CuGa3P2S2 (space group P-4m2) | HSE06 | calculated bandgap energy: 1.9 eV
LiCdGaTe<sub>3</sub> (space group C222<sub>1</sub>, No. 20), light: lamp, lifetime: 1, gap: HSE06, bands: semilocal | AMSET (on r²SCAN's bands) | electron mobility μ<sub>n</sub> in the solar cell: 224.5 cm2/V·s | hole mobility μ<sub>p</sub> in the solar cell: 36.9 cm2/V·s
Ru<sub>3</sub>Ge (space group P6<sub>3</sub>/mmc, No. 194) | r2SCAN | enthalpy of formation: 0.1 eV per atom
Al<sub>12</sub>W<sub>5</sub>O<sub>33</sub> (space group C2/m, No. 12) | r2SCAN | D<sub>calc</sub>: 6.01 g/cm3 | energy relative to the most stable decomposition products: 56 meV per atom | cohesive energy per atom: 6.38 eV per atom